DFT results

* solid Dy(bipy)(hfac)3, disordered molecular crystal modeled as ordered, space group P21/c, 8 formula units in the primitive cell: rev-vdW-DF2 average dysprosium–oxygen bond length 2.339 angstrom, average dysprosium–nitrogen bond length 2.502 angstrom, closest intermolecular F···H contact 2.26 angstrom, shortest nonbonded F...F distance between molecules 2.68 angstrom, closest intermolecular F···C contact 2.99 angstrom, closest intermolecular Dy···C contact 4.37 angstrom